First-principles data

With DFT-r2SCAN, we obtain for SnTaO3 in #5 (at 300 kelvin) a frequency below which heat is carried (50%) of 47 cm-1 and a frequency below which heat is carried (90%) of 189 cm-1.

Calculations on UOBr3 in #136 (at 300 kelvin) with r²SCAN+rVV10 yield a frequency below which heat is carried (50%) of 119 cm-1 and a frequency below which heat is carried (90%) of 542 cm-1.

Calculations on NdPS in Pnma (at 600 K) with DFT-r2SCAN yield a frequency below which heat is carried (50%) of 63 cm-1 and a frequency below which heat is carried (90%) of 142 cm-1.

Calculations on MoTe2O7 in #14 (at 300 kelvin) with DFT-r2SCAN yield a frequency below which heat is carried (50%) of 35 cm-1 and a frequency below which heat is carried (90%) of 216 cm-1.

With r²SCAN+rVV10, we obtain for BaSrNI in #166 (at 300 kelvin) a frequency below which heat is carried (50%) of 52 cm-1 and a frequency below which heat is carried (90%) of 117 cm-1.

Calculations on LiSrC3O3N3 in C2/c (at 600 K) with DFT-r2SCAN yield a frequency below which heat is carried (50%) of 64 cm-1 and a frequency below which heat is carried (90%) of 196 cm-1.

Calculations on CuAlHfS4 in #74 (at 600 kelvin) with DFT-r2SCAN yield a frequency below which heat is carried (50%) of 38 cm-1 and a frequency below which heat is carried (90%) of 128 cm-1.

With DFT-r2SCAN, we obtain for Na4Al3Ge3O12I in P-43n (at 600 K) a frequency below which heat is carried (50%) of 36 cm-1 and a frequency below which heat is carried (90%) of 137 cm-1.